DFT results

Within rev-vdW-DF2, SiH3N(CH3)2 adsorbed on Si-terminated TaSi2(10-12) precovered with 15.7 F per nm² (1.53 nm² of surface per periodic cell) (remark: the surface itself rearranges; the layer rearranges into a lower form than its reference; it may split as it lands; the layer has a lower arrangement that the search missed; the search may have missed a lower arrangement of the layer; may include a further rebuilding of the surface) is found to have a minimum adsorbate–surface H–Si distance of 1.72 Å, a C–N bond distance in the adsorbate of 1.46 Å, a N–Si bond distance in the adsorbate of 1.69 Å and a largest Si-H bond length inside the adsorbate of 1.62 Å.